Task: estimate the r²SCAN result for K2PdTe2 [Cmc2_1, No. 36].
Answer: electron band mass 0.52 m_0

Task: estimate the LAK result for Cs2ScI5 [P4/mmm, No. 123] (uniaxial strain ε = +1.5% along [001]) (remark: doubtful).
Answer: electron band mass 2.85 m_0

Q: What does LDA give for MgSn5O6 [P4mm] (at 3 GPa) (remark: doubtful: the gap is so narrow that the bands may be inverted)?
A: The electron band mass is 0.29 m_0.

Task: estimate the HSE result for La4SnPbO10 [P2/m, No. 10].
Answer: electron band mass 0.46 m_0

Task: estimate the r2SCAN+rVV10 result for RbYIn2Cl6 [R3, No. 146].
Answer: electron band mass 1.03 m_0

Q: What does MS1 give for Sc5GaN6 [C2/m, No. 12] (+2% (001) biaxial strain) (remark: doubtful)?
A: The electron band mass is 0.34 m_0.

Task: estimate the HSE result for AlSiO3 [P-31m] (+1.5% biaxial strain in the (0001) plane).
Answer: electron band mass 1.02 m_0

Q: What does LMBJ give for AgHgSI [Pmma, No. 51] (+1.6% (001) biaxial strain)?
A: The electron band mass is 0.37 m_0.

Q: What does GGA-PBEsol give for Pb6CdSTe6 [R3m, No. 160]?
A: The electron band mass is 0.15 m_0.

Task: estimate the r2SCAN+rVV10 result for H2Ca2O3 [P-3m1, No. 164].
Answer: electron band mass 0.52 m_0

Q: What does r²SCAN give for Sr2Sc2O5 [P4/mmm, No. 123] (in the Sr2Lu2O5 lattice)?
A: The electron band mass is 0.79 m_0.

Q: What does rev-vdW-DF2 give for BaP2O4H4 [Ccce, No. 68] (uniaxial strain ε = +1% along [001])?
A: The electron band mass is 0.74 m_0.

Task: estimate the PBEsol+D3(BJ) result for C5H6N2O4 [P-1, No. 2] (at 1.5 gigapascals) (remark: doubtful).
Answer: electron band mass 2.89 m_0

Task: estimate the r²SCAN result for a sheet of InSiTe3 (-3% biaxial strain in its plane).
Answer: electron band mass 0.35 m_0

Q: What does r²SCAN give for GeSi5 [C222] (+3% biaxial strain in the (001) plane, other dimensions held)?
A: The electron band mass is 0.27 m_0.

Task: estimate the GFN1-xTB (tight binding) result for WSe2 [P-6m2, No. 187] (at 2 gigapascals).
Answer: electron band mass 0.53 m_0